{"compound": "PtNi2 intermetallic", "space_group": "Immm", "system": "-2% uniaxial strain along [100]", "method": "MEAM (force field)", "volume [Å³ per atom]": 12}